Ca3V2Si3O12 [P-1]; r²SCAN+U; avg. Bader vol. (Ca): 11.1 Å³; avg. Bader vol. (V): 7.9 Å³; avg. Bader vol. (Si): 2.9 Å³; avg. Bader vol. (O): 13.5 Å³
CaAuBi [P6₃mc]; r²SCAN+rVV10; density of states at the Fermi energy including spin-orbit interaction: 0.06 per eV per atom
RbK₂MgCl₅ [Immm]; r²SCAN+rVV10; hole effective mass along the b axis: 0.79 mₑ; m_h* (∥ c): 34 mₑ
WTe₄Cl [P1̄]; r²SCAN+rVV10; formation energy: -0.25 eV atom⁻¹
FrRb₂PtO₂ [Pnnm]; r²SCAN+rVV10; effective mass of electrons along the crystallographic a axis: 7.5 mₑ; effective mass of electrons along the crystallographic b axis: 9.8 mₑ; m_e*[001]: 11 mₑ
Sr₂Ca₂Ni₃C₅ [C2/m]; r²SCAN; first-neighbor distance r(C–C): 1.29 Å; Ni–C nearest-neighbor distance: 1.81 Å; Ca–C nearest-neighbor distance: 2.60 Å; Sr–C nearest-neighbor distance: 2.70 Å
TiMnAl₆ [P4/mmm]; r²SCAN; formation energy: -0.35 eV atom⁻¹
Y₆Rh₅Au [Cmmm]; r²SCAN; Fermi-level density of states: 0.53 per eV per atom